{"formula": "ScPt", "sg": "Pm-3m, No. 221", "case": "on the lattice of ScCu", "xc": "r²SCAN", "remark": "doubtful", "average v_F [10⁵ m/s]": 7.688}
{"formula": "cubic ReO3", "sg": "Pm-3m", "case": "at 20 GPa", "xc": "rev-vdW-DF2", "average v_F [10⁵ m/s]": 8.941}
{"formula": "AgSn3", "sg": "P-6m2", "xc": "PBE+D3(BJ)", "remark": "doubtful", "average v_F [10⁵ m/s]": 10.01}
{"formula": "TaGa3", "sg": "I4/mmm, No. 139", "xc": "GGA-PBE", "remark": "doubtful", "average v_F [10⁵ m/s]": 3.716}